According to PW91, the (0001) surface of β-Si3N4 [P63/m] (5.8 Å film) has an electron affinity of 3.9 eV. Experimentally, Si3N4 (amorphous) has an electron affinity of 2 eV.

At the r²SCAN+rVV10 level, a 2D sheet of MoO3-II [P2_1/m] (2 monolayers) shows an electron affinity of 6.9 eV. As measured, MoO3 (Pnma) has an electron affinity of 6.4 eV.

According to HSE06@PBE, the (110) surface plane of zinc-blende SiGe (slab thickness 21.5 Å, H-passivated) has an electron affinity of 3.4 eV.

According to HSE06@PBE, the (111) surface of Rb2PtI6 [Fm-3m] (19.3 Å film) has an electron affinity of 4.8 eV.

According to r2SCAN, a 2D sheet of GeCr2SiTe6 [R3] (2 monolayers) has an electron affinity of 4.5 eV.

At the PBEsol level, the (10-10) surface plane of SnO2 [P3_121] (7.6 Å thick film) shows an electron affinity of 5.6 eV. Experimentally, SnO2 (phase not stated) has an electron affinity of 4.3 eV (conduction band minimum relative to vacuum).

At the PBE+D3 level, the (001) surface of GeSnO4 [P21/c] (5.1 Å film) shows an electron affinity of 6.3 eV.

According to r2SCAN, the (001) surface plane of tetragonal GeO2 (5.8 Å thick film) has an electron affinity of 5.5 eV.